Simulation summary

HSE06 on r2SCAN geometries gives an O atom (bonded to 1 In, 1 Ga and 1 Zn; 3.04 Å from the defect) at an O vacancy holding one H (charge +1; as H on metal; the missing O was bonded to 1 In and 3 Zn; nearest metals Zn at 1.8 Å, Zn at 2.0 Å, In at 2.2 Å, Zn at 2.6 Å and Ga at 3.3 Å) in amorphous-phase InGaZnO4 (remark: such values missed their lab check; a learned potential made the glass) an oxygen-17 quadrupolar coupling C_Q of 4.91 MHz.

transition-state theory on r2SCAN+rVV10 gives the reaction Ru(tmm)(CO)3 → Ru(tmm)(CO)2* + CO (Ru(tmm)(CO)3 = tricarbonyl(trimethylenemethane)ruthenium) at a full inhibitor layer of acetic acid (bound by AcOH + OH* → C2H3O2* + H2O; 3.4 per nm²), less one molecule per cell, on amorphous SiO2 surface bearing 4.1 OH groups per nm² (in-plane cell area 1.45 nm², pressure of the gas 10 Pa) (remark: not checked against measurements; one patch of a glass that a learned potential made; the slab has a lower form; with estimated vibrations) a log10 of the attempt frequency for reaction from the adsorbed state in s⁻¹ at 250 °C of 11.9 and a log10 of the rate constant from the adsorbed state in s⁻¹ at 250 °C of -5.8.